DFT results

HSE06+D3 gives Ca2PbCl6 (P-31m) (+1.5% biaxial strain in the (0001) plane, other dimensions held) an average distance from each atom to its closest neighbor of 2.791 angstrom, a shortest Ca–X distance (X in the first shell) of 2.776 angstrom and a longest Ca–neighbour distance in the first coordination sphere of 2.776 angstrom. hybrid DFT (HSE06) gives tetragonal Ga2Al4P3Sb3 (P-4m2) (-1.2% biaxial strain in the (001) plane) a calculated E_gap of 1.1 eV. r2SCAN+D3(BJ) predicts that monoclinic C5H5ClIAs (P2_1/m) has an average distance from the As site to its first coordination shell of 1.846 angstrom. DFT (LDA) predicts that L12 Ni3Al has a formation energy from the elements of -0.5 eV per atom. Measurements on it find a formation enthalpy of -0.3907 eV/atom (298 K). LAK predicts that trigonal TiRuPt2Si5 (P3m1) has a density of electronic states g(E) within roughly 0.2 eV on either side of the Fermi level of 0.322 states/eV per atom. DFT (r2SCAN) predicts that tetragonal KBaTeF (P4/nmm) has an average electron effective mass of 0.60 m₀. SevenNet-0 (machine-learned potential) gives tetragonal Fe2PtNiN (P4/mmm) (at 10 GPa) a volume per atom of 11 Å³ per atom. DFT (r2SCAN) predicts that monoclinic Mg2Sb2O7 (C2/m) has a volume per atom of 14 Å³ per atom.